Calculated properties

At the SCAN+rVV10 level, TiZr$_{2}$SSe$_{5}$ [P3m1] (lattice fixed to that of TiPt$_{2}$SSe$_{5}$) shows a D(E) averaged from about 0.2 eV below to about 0.2 eV above E$_{F}$ of 0.147 states/eV per atom. At the DFT-r2SCAN level, nickel disilicide [C2/m] (lattice fixed to that of PtSi$_{2}$) shows a D(E) averaged from about 0.2 eV below to about 0.2 eV above E$_{F}$ of 0.306 states/eV per atom. At the DFT-PBEsol level, Co$_{7}$Pt [Fm$\bar{3}$m] (biaxial ε$_{∥}$ = +1%, (001) plane) shows a D(E) averaged from about 0.2 eV below to about 0.2 eV above E$_{F}$ of 1.170 states/eV per atom, a spin polarization around the Fermi energy of -73.74 %, a largest atomic spin magnetic moment of 1.814 Bohr magnetons and a mean biaxial stress (tension positive) of 2.918 GPa. According to DFT (LDA), PdAu$_{2}$In [P3m1] (-2.25% [11$\bar{2}$0] uniaxial strain) has a D(E) averaged from about 0.2 eV below to about 0.2 eV above E$_{F}$ of 0.375 states/eV per atom and an average v$_{F}$ of 7.213 10⁵ m/s. At the OFR2 level, ZrGa3 [I4/mmm] shows a D(E) averaged from about 0.2 eV below to about 0.2 eV above E$_{F}$ of 0.271 states/eV per atom and an average v$_{F}$ of 7.553 10⁵ m/s. According to DFT-r2SCAN, Ta6W [C2/m] (+1.5% biaxial strain in the (010) plane) has a D(E) averaged from about 0.2 eV below to about 0.2 eV above E$_{F}$ of 1.090 states/eV per atom, a strain energy E$_{s}$ of 6.283 meV atom⁻¹ and a mean biaxial stress (tension positive) of 3.764 GPa. According to PBEsol+SOC, La$_{2}$Ni$_{4}$CoSi$_{3}$ [P$\bar{4}$m2] has a D(E) averaged from about 0.2 eV below to about 0.2 eV above E$_{F}$ of 0.908 states/eV per atom, a largest atomic spin magnetic moment of 1.613 Bohr magnetons and a maximum on-site orbital magnetic moment (absolute value) of 0.124 Bohr magnetons. At the DFT-r2SCAN level, Sc$_{5}$PBi$_{4}$ [Immm] shows a D(E) averaged from about 0.2 eV below to about 0.2 eV above E$_{F}$ of 0.184 states/eV per atom. At the DFT-r2SCAN level, Ru$_{2}$Co$_{5}$Ni$_{3}$ [P3m1] shows a D(E) averaged from about 0.2 eV below to about 0.2 eV above E$_{F}$ of 1.017 states/eV per atom, a spin polarization around the Fermi energy of -28.42 % and a largest atomic spin magnetic moment of 1.989 Bohr magnetons. At the DFT-r2SCAN level, HfW$_{3}$C$_{2}$N$_{2}$ [C2/m] shows a D(E) averaged from about 0.2 eV below to about 0.2 eV above E$_{F}$ of 0.198 states/eV per atom. At the DFT-PBEsol level, Ba2CoCuN [P4/mmm] (on the lattice of Ba2CoAuN) shows a D(E) averaged from about 0.2 eV below to about 0.2 eV above E$_{F}$ of 0.472 states/eV per atom, an arithmetic mean of the Voigt and Reuss shear moduli of 29.59 GPa, a modulus of elasticity (Hill average) of 75.91 GPa, an elastic stiffness c11 of 101.5 GPa, an elastic stiffness c12 of 23.27 GPa and an elastic stiffness c13 of 16.77 GPa. According to DFT-r2SCAN, trimanganese silicide [Pm$\bar{3}$n] (at a pressure of 2 GPa) has a D(E) averaged from about 0.2 eV below to about 0.2 eV above E$_{F}$ of 0.910 states/eV per atom, a spin polarization around the Fermi energy of 60.42 % and a largest atomic spin magnetic moment of 1.756 Bohr magnetons. When Mn3Si (D0_3, Fm-3m) at ambient pressure is measured, the ordered moment is 0.19 μB (for Mn, 4.2 K, B/D sites). At the DFT-r2SCAN level, Ta$_{4}$AuC$_{2}$Sb [P$\bar{6}$m2] (lattice fixed to that of Ta$_{4}$AuC$_{2}$As) shows a D(E) averaged from about 0.2 eV below to about 0.2 eV above E$_{F}$ of 0.230 states/eV per atom. At the DFT-PBEsol level, tetragonal Mo2B [I4/mcm] (+1% biaxial strain in the (001) plane) shows a D(E) averaged from about 0.2 eV below to about 0.2 eV above E$_{F}$ of 0.726 states/eV per atom, a strain energy E$_{s}$ of 3.832 meV atom⁻¹ and a mean biaxial stress (tension positive) of 4.996 GPa. At the DFT-r2SCAN level, TiVCr$_{2}$N$_{4}$ [Pmmm] shows a D(E) averaged from about 0.2 eV below to about 0.2 eV above E$_{F}$ of 0.545 states/eV per atom, a spin polarization around the Fermi energy of 54.41 % and a largest atomic spin magnetic moment of 2.793 Bohr magnetons. At the DFT-HSE06 level, Cu$_{2}$AuAl [P4/mmm] shows a D(E) averaged from about 0.2 eV below to about 0.2 eV above E$_{F}$ of 0.234 states/eV per atom and an average v$_{F}$ of 12.74 10⁵ m/s. According to DFT-PBEsol, Pt$_{3}$Si [C2/m] (biaxial ε$_{∥}$ = +1.5%, (001) plane) has a D(E) averaged from about 0.2 eV below to about 0.2 eV above E$_{F}$ of 0.226 states/eV per atom, a strain energy E$_{s}$ of 5.485 meV atom⁻¹ and a mean biaxial stress (tension positive) of 3.948 GPa. According to r2SCAN-L, TiTaRu$_{2}$Ga$_{4}$ [P4mm] (lattice fixed to that of TiTaRu$_{2}$Al$_{4}$) has a D(E) averaged from about 0.2 eV below to about 0.2 eV above E$_{F}$ of 0.673 states/eV per atom. According to DFT-PBEsol, ordered Nb$_{2}$In$_{0.5}$Al$_{0.5}$C [P$\bar{6}$m2] (lattice fixed to that of V$_{4}$InAlC$_{2}$) has a D(E) averaged from about 0.2 eV below to about 0.2 eV above E$_{F}$ of 0.353 states/eV per atom. According to DFT-PBEsol, Sc4Al3Ge [Pmm2] has a D(E) averaged from about 0.2 eV below to about 0.2 eV above E$_{F}$ of 0.879 states/eV per atom. According to revTPSS, LaTi2B2 [I4/mmm] has a D(E) averaged from about 0.2 eV below to about 0.2 eV above E$_{F}$ of 0.749 states/eV per atom. At the DFT-r2SCAN level, V$_{2}$Cu$_{3}$ [I4/mmm] (remark: doubtful: the average over energy may be far from the value at the Fermi level itself, and can even change the other way) shows a D(E) averaged from about 0.2 eV below to about 0.2 eV above E$_{F}$ of 0.906 states/eV per atom. According to DFT-HSE06, L12 Ni$_{3}$Sn [Pm$\bar{3}$m] (+1% biaxial strain parallel to (001), zero out-of-plane strain) (remark: doubtful: the average over energy may be far from the value at the Fermi level itself, and can even change the other way) has a D(E) averaged from about 0.2 eV below to about 0.2 eV above E$_{F}$ of 0.388 states/eV per atom. According to DFT-r2SCAN, Hf$_{3}$IrAu$_{2}$Al$_{3}$ [P$\bar{6}$2m] (at a pressure of 12 GPa) has a D(E) averaged from about 0.2 eV below to about 0.2 eV above E$_{F}$ of 0.407 states/eV per atom. At the DFT-r2SCAN level, V$_{2}$Pt$_{3}$Zn [P4/mmm] (biaxial ε$_{∥}$ = -0.8%, (110) plane) shows a D(E) averaged from about 0.2 eV below to about 0.2 eV above E$_{F}$ of 0.562 states/eV per atom, a strain energy E$_{s}$ of 1.740 meV atom⁻¹ and a mean biaxial stress (tension positive) of -2.564 GPa. At the OFR2 level, KS$_{8}$ [C2/m] (at a pressure of 1.5 GPa) shows a D(E) averaged from about 0.2 eV below to about 0.2 eV above E$_{F}$ of 0.462 states/eV per atom. At the r2SCAN+SOC level, ordered In$_{2}$Se$_{0.5}$S$_{0.5}$ [Amm2] (biaxial ε$_{∥}$ = +0.5%, (001) plane) shows a D(E) averaged from about 0.2 eV below to about 0.2 eV above E$_{F}$ of 0.209 states/eV per atom. According to PBEsol+U+SOC, LaRu$_{2}$Si$_{2}$ [I4/mmm] has a D(E) averaged from about 0.2 eV below to about 0.2 eV above E$_{F}$ of 0.440 states/eV per atom. At the optPBE-vdW level, Y$_{4}$Ga$_{3}$Sn [Pmm2] shows a D(E) averaged from about 0.2 eV below to about 0.2 eV above E$_{F}$ of 0.774 states/eV per atom. According to AM05+U, La$_{3}$ZnO [Pm$\bar{3}$m] has a D(E) averaged from about 0.2 eV below to about 0.2 eV above E$_{F}$ of 0.744 states/eV per atom. At the TASK level, MnAu$_{3}$Ga [P2$_{1}$/m] (ferromagnetic (010) planes stacked antiferromagnetically) shows a D(E) averaged from about 0.2 eV below to about 0.2 eV above E$_{F}$ of 0.249 states/eV per atom and a largest atomic spin magnetic moment of 4.327 Bohr magnetons. According to r2SCAN-L, Ag$_{3}$HgSe$_{2}$ [R32] has a D(E) averaged from about 0.2 eV below to about 0.2 eV above E$_{F}$ of 0.184 states/eV per atom.